PBE gives rhombohedral titanium gallium oxide (TiGaO3) [R3c, #161] a DOS within ~0.4 eV of E_F of 0.520 states/eV per atom, a spin polarization near the Fermi level of 95.64 % and a maximum site-projected spin moment of 1.092 μ_B.
PBEsol+SOC predicts that orthorhombic Ti2NbCN2 [Immm, #71] has a DOS within ~0.4 eV of E_F of 0.365 states/eV per atom.
PBEsol predicts that Hf at the Ta position (Hf_Ta) (next to 7 Ge and 3 Si) in monoclinic Ta3Ge5Si [C2, #5] (substituted fraction x = 1/9) has a DOS within ~0.4 eV of E_F of 0.307 states/eV per atom.
PBEsol predicts that cubic copper diselenide has a DOS within ~0.4 eV of E_F of 0.563 states/eV per atom.
PBEsol predicts that a neutral Ge vacancy defect (Vac_Ge) (next to 4 Ge) in trigonal ordered Si0.5Ge0.375Sn0.125 [P3m1, #156] (simulation box of 32 atoms) has a DOS within ~0.4 eV of E_F of 0.173 states/eV per atom.
rev-vdW-DF2 predicts that a neutral W-on-Mo antisite (W_Mo) (site 2 of 2) in orthorhombic niobium tungsten molybdenum sulfide (NbWMo2S8) [Pmm2, #25] (simulation box of 24 atoms) has a DOS within ~0.4 eV of E_F of 0.301 states/eV per atom.
LDA gives rhombohedral V2CSi [R-3m, #166] a DOS within ~0.4 eV of E_F of 0.890 states/eV per atom.
LDA predicts that Sb at the Si position (Sb_Si) in orthorhombic platinum monosilicide [Pnma, #62] (x_Sb = 12.5%) has a DOS within ~0.4 eV of E_F of 0.287 states/eV per atom.
LDA predicts that the (110) surface of MoB [I41/amd] (5.5 Å film) has a DOS within ~0.4 eV of E_F of 0.546 states/eV per atom.
rVV10 gives Ga at the Sn position (Ga_Sn) in α-tin(II) oxide (doped at 1 in 16, biaxially strained by -0.75% in the (001) plane) a DOS within ~0.4 eV of E_F of 0.096 states/eV per atom.
r2SCAN+D3(BJ)-ATM+SOC gives a neutral Se vacancy defect (Vac_Se) (site 2 of 4) in trigonal Hf3SSe4Te [P3m1, #156] (simulation box of 36 atoms) a DOS within ~0.4 eV of E_F of 0.255 states/eV per atom.
PBE gives cubic barium zirconium tantalum oxide (Ba2ZrTaO6) [Fm-3m, #225] a DOS within ~0.4 eV of E_F of 0.192 states/eV per atom.
WC gives a neutral Sb vacancy (site 2 of 2) in Ga4PAsSb2 [P1] (32-atom cell) a DOS within ~0.4 eV of E_F of 0.116 states/eV per atom.
PBEsol predicts that a neutral As interstitial in ZrCuSiAs [P4/nmm] (32-atom cell) has a DOS within ~0.4 eV of E_F of 0.323 states/eV per atom.
PBEsol gives hexagonal Pd-Co compound PdCo3 [P-6m2, #187] a DOS within ~0.4 eV of E_F of 0.979 states/eV per atom, a spin polarization near the Fermi level of -60.01 % and a maximum site-projected spin moment of 1.787 μ_B.
rev-vdW-DF2 gives a neutral Mo-on-Se antisite (Mo_Se) (next to 3 Ta) in hexagonal tantalum molybdenum selenide (TaMoSe4) [P-6m2, #187] (simulation box of 24 atoms) a DOS within ~0.4 eV of E_F of 0.229 states/eV per atom.